aniline adsorbed on GaN(10-10), with one F on each top Ga and one H on each top N, adsorbed without dissociation, 1.01/nm² | r2SCAN+rVV10 | shortest hydrogen bond (N-H···N, from the surface's H to the acceptor) 1.94 Å | largest change in C-N bond length on adsorption 0.022 Å
SiH2Cl2 adsorbed on OH-terminated Si(111), with one OH on each top Si atom, adsorbed without dissociation, 0.87/nm² | r2SCAN+rVV10 (remark: an idealized termination) | shortest hydrogen bond (O-H···Cl, from the surface's H to the acceptor) 2.36 Å | largest change in Si-Cl bond length on adsorption 0.050 Å | largest change in Si-H bond length on adsorption -0.009 Å